Simulation summary

crystal; symmetry; case; theory; substitution energy [eV]
wolframite InTaO4; No. 13; Pd_Ta, 1 in every 4 substituted; r²SCAN; 11.2